First-principles data

| formula | symmetry | system | functional | remark | result |
|---|---|---|---|---|---|
| AuAl | Pnma | - | HSEsol | - | DOS near E_F (about ±0.4 eV) 0.199 states/eV per atom |
| Ag2IrF6 | P-31m | Hg substituting for Ag, 1 in 6 | N12 | - | DOS near E_F (about ±0.4 eV) 0.612 states/eV per atom; electron spin polarization in an energy window around E_F -37.92 %; net spin magnetization integrated over the cell 1.999 μB; largest local spin magnetic moment μ_spin 0.450 μB |
| Ca₂PdAl₃ | P6₃/mmc | - | LDA | - | DOS near E_F (about ±0.4 eV) 0.434 states/eV per atom |
| Au₃GaAl₂ | P2₁/m | neutral Gaᵢ, 24-atom cell | r2SCAN | - | DOS near E_F (about ±0.4 eV) 0.214 states/eV per atom |
| Nb₂Ru₃ | I4/mmm | - | r2SCAN | - | DOS near E_F (about ±0.4 eV) 0.661 states/eV per atom |
| MgNi₆Ga₈ | R3̄ | neutral Ni_Ga (11-fold site), 30-atom cell | LDA | - | DOS near E_F (about ±0.4 eV) 0.450 states/eV per atom |
| NpOSe | P4/nmm | - | PBEsol+U | doubtful | DOS near E_F (about ±0.4 eV) 0.873 states/eV per atom; electron spin polarization in an energy window around E_F 60.18 % |
| TaNb₆C₃N₄ | Cm | F_N (site 4 of 4), 1 in 12 | PBEsol | - | DOS near E_F (about ±0.4 eV) 0.419 states/eV per atom |